{"formula": "Ba3Zn5In2O11", "sg": "F-43m", "xc": "r2SCAN with spin–orbit coupling", "valence-band spin-splitting energy [meV]": 0.00, "conduction band spin-splitting energy [meV]": 0.00}
{"formula": "Cs2PoCl6", "sg": "Fm-3m", "xc": "r2SCAN+rVV10", "calculated minimum direct band gap with spin-orbit coupling [eV]": 2.81}
{"formula": "Rb2SmHoTe4", "sg": "P2/m", "xc": "r2SCAN+rVV10 shifted to the HSE06 gap", "RI (λ = 589 nm, ⊥ ab plane)": 2.59, "refractive index na at 589 nm": 2.90, "n (E ∥ b, λ = 589 nm)": 2.90}
{"formula": "Cu3MnV4O14", "sg": "P1", "xc": "r2SCAN+U", "shortest V–O bond length [angstrom]": 1.65, "shortest Cu–O bond length [angstrom]": 1.89, "shortest Mn–O bond length [angstrom]": 2.02}
{"formula": "CaBiMnO5", "sg": "P21/c", "xc": "r2SCAN+U", "Bader partial charge averaged over Ca sites [e]": 1.64, "Bader partial charge averaged over Bi sites [e]": 1.96, "Bader partial charge averaged over Mn sites [e]": 1.99, "Bader partial charge averaged over O sites [e]": -1.12}
{"formula": "SnW2O8", "sg": "P2/c", "xc": "r2SCAN with spin–orbit coupling", "valence-band spin-splitting energy [meV]": 0.00, "k-linear spin-splitting coefficient of the valence band [eV Å]": 0.00, "conduction band spin-splitting energy [meV]": 0.00, "k-linear conduction-band spin-splitting coefficient [eV Å]": 0.00}
{"formula": "CuNiCoS4", "sg": "Imma", "xc": "DFT-r2SCAN", "modulus of elasticity in shear [GPa]": 52.2, "Young's modulus [GPa]": 137, "Poisson's ratio": 0.31, "crystal density [g/cm^3]": 4.83, "bulk modulus B [GPa]": 119, "elastic anisotropy (universal index)": 0.02}
{"formula": "YCu2AlSi", "sg": "I4mm", "xc": "DFT-r2SCAN", "volume [Å³ per atom]": 16.4}
{"formula": "Ca4BiSbS", "sg": "I4mm", "xc": "r2SCAN+rVV10", "principal component of the electric field gradient at the bismuth site [×10²¹ V/m²]": -25.8, "ηQ(Bi)": 0.00, "Bi quadrupolar coupling constant CQ (absolute value) [MHz]": 263, "highest nuclear quadrupole resonance frequency of bismuth [MHz]": 43.9, "principal component of the electric field gradient at the antimony site [×10²¹ V/m²]": -12.2, "ηQ(Sb)": 0.00}
{"formula": "La4BiSb2As", "sg": "P2/m", "xc": "r2SCAN+rVV10", "lanthanum 5d occupation number per atom": 1.9, "lanthanum 4f occupation number per atom": 0.2, "centre of gravity of the occupied La 4f states with respect to the Fermi energy [eV]": -1.17, "bismuth 6s occupation number per atom": 1.6, "centre of gravity of the occupied Bi 6s states with respect to the Fermi energy [eV]": -10.18, "bismuth 6p occupation number per atom": 3.7}
{"formula": "cubic Laves phase dysprosium dialuminide", "xc": "DFT-r2SCAN", "interband contribution to ε2 at 0.5 eV": 52, "interband contribution to ε2 at 0.75 eV": 35, "interband contribution to ε2 at 1 eV": 29, "interband contribution to ε2 at 1.25 eV": 25, "interband contribution to ε2 at 1.5 eV": 30, "interband contribution to ε2 at 2 eV": 37}
{"formula": "Ba4AlBi4", "sg": "P42/nmc", "xc": "r2SCAN+rVV10", "bulk resistivity times mean free path along the axis where the product is largest [×10⁻¹⁶ Ω m²]": 52.5}
{"formula": "TlV2(P2O7)2", "sg": "P-1", "xc": "r2SCAN+U shifted to the HSE06 gap", "refractive index extrapolated to infinite wavelength": 1.91, "ion-clamped dielectric constant": 3.64, "589 nm refractive index": 1.66, "long-wavelength Δn": 0.077, "optical anisotropy Δn (589 nm)": 0.282, "direct optical absorption onset E_onset at 1 μm⁻¹ [eV]": 1.75}
{"formula": "FrLiMnSe2", "sg": "I-4m2", "xc": "r2SCAN+rVV10", "average QTAIM atomic volume of Fr [Å³]": 40.3, "average QTAIM atomic volume of Li [Å³]": 3.5, "average QTAIM atomic volume of Mn [Å³]": 15.1, "average QTAIM atomic volume of Se [Å³]": 38.1}
{"formula": "CuPO3", "sg": "Pbcm", "xc": "r2SCAN+rVV10", "E above hull [meV per atom]": 154, "E_coh [eV/atom]": 4.90, "crystal density [g/cm^3]": 3.74}
{"formula": "Rb3Pm2TmTe6", "sg": "C2/m", "xc": "DFT-HSE06", "remark": "4f levels left out", "calculated minimum vertical gap between the valence and conduction bands [eV]": 2.53}